interface of InP with In<sub>0.375</sub>Al<sub>0.125</sub>Ga<sub>0.5</sub>As, strained to InP (001) by HSE06 + spin-orbit coupling → E<sub>c</sub>(In<sub>0.375</sub>Al<sub>0.125</sub>Ga<sub>0.5</sub>As) - E<sub>c</sub>(InP) -0.112 eV, E<sub>v</sub>(InP) - E<sub>v</sub>(In<sub>0.375</sub>Al<sub>0.125</sub>Ga<sub>0.5</sub>As) -0.429 eV, computed band gap of InP 1.384 eV, computed band gap of In<sub>0.375</sub>Al<sub>0.125</sub>Ga<sub>0.5</sub>As 0.843 eV
MgS0.4375Te0.5625/Cd0.8125Mg0.1875Se on ZnTe(001) by HSE06 + spin-orbit coupling → E<sub>c</sub>(Cd<sub>0.8125</sub>Mg<sub>0.1875</sub>Se) - E<sub>c</sub>(MgS<sub>0.4375</sub>Te<sub>0.5625</sub>) -1.312 eV, E<sub>v</sub>(MgS<sub>0.4375</sub>Te<sub>0.5625</sub>) - E<sub>v</sub>(Cd<sub>0.8125</sub>Mg<sub>0.1875</sub>Se) 0.172 eV, computed band gap of MgS<sub>0.4375</sub>Te<sub>0.5625</sub> 2.880 eV, computed band gap of Cd<sub>0.8125</sub>Mg<sub>0.1875</sub>Se 1.740 eV
interface of GaSb with Cd0.8125Hg0.1875Se, strained to Cd0.8125Hg0.1875Se (110) by HSE06 + spin-orbit coupling (remark: this method failed a lab check: barrier for electrons) → E<sub>c</sub>(Cd0.8125Hg0.1875Se) - E<sub>c</sub>(GaSb) -0.762 eV
interface of Ge with Zn<sub>0.875</sub>Cd<sub>0.125</sub>S<sub>0.1875</sub>Se<sub>0.8125</sub>, strained to Ge (110) by HSE06 + spin-orbit coupling (remark: this method failed a lab check: barrier for electrons) → E<sub>c</sub>(Zn<sub>0.875</sub>Cd<sub>0.125</sub>S<sub>0.1875</sub>Se<sub>0.8125</sub>) - E<sub>c</sub>(Ge) -0.027 eV
interface of CdTe with Hg<sub>0.0625</sub>Zn<sub>0.0625</sub>Cd<sub>0.875</sub>Te, strained to CdTe (001) by HSE06 + spin-orbit coupling → E<sub>c</sub>(Hg<sub>0.0625</sub>Zn<sub>0.0625</sub>Cd<sub>0.875</sub>Te) - E<sub>c</sub>(CdTe) -0.079 eV, E<sub>v</sub>(CdTe) - E<sub>v</sub>(Hg<sub>0.0625</sub>Zn<sub>0.0625</sub>Cd<sub>0.875</sub>Te) -0.050 eV, computed band gap of CdTe 1.266 eV, computed band gap of Hg<sub>0.0625</sub>Zn<sub>0.0625</sub>Cd<sub>0.875</sub>Te 1.137 eV
interface of Ge<sub>0.3125</sub>Si<sub>0.6875</sub> with Sn<sub>0.0625</sub>Si<sub>0.9375</sub>, strained to Si (001) by HSE06 + spin-orbit coupling → E<sub>c</sub>(Sn0.0625Si0.9375) - E<sub>c</sub>(Ge0.3125Si0.6875) -0.121 eV, E<sub>v</sub>(Ge0.3125Si0.6875) - E<sub>v</sub>(Sn0.0625Si0.9375) 0.071 eV, computed band gap of Ge0.3125Si0.6875 0.896 eV, computed band gap of Sn0.0625Si0.9375 0.846 eV
interface of Cd<sub>0.875</sub>Zn<sub>0.125</sub>Se with Cd<sub>0.5</sub>Zn<sub>0.5</sub>Se, strained to InP (001) by HSE06 + spin-orbit coupling → E<sub>c</sub>(Cd0.5Zn0.5Se) - E<sub>c</sub>(Cd0.875Zn0.125Se) 0.272 eV, E<sub>v</sub>(Cd0.875Zn0.125Se) - E<sub>v</sub>(Cd0.5Zn0.5Se) 0.077 eV, computed band gap of Cd0.875Zn0.125Se 1.401 eV, computed band gap of Cd0.5Zn0.5Se 1.751 eV
interface of AlAs<sub>0.0625</sub>P<sub>0.875</sub>Sb<sub>0.0625</sub> with ZnTe<sub>0.25</sub>S<sub>0.75</sub>, strained to GaAs (110) by HSE06 + spin-orbit coupling (remark: this method failed a lab check: barrier for electrons) → E<sub>c</sub>(ZnTe0.25S0.75) - E<sub>c</sub>(AlAs0.0625P0.875Sb0.0625) 0.047 eV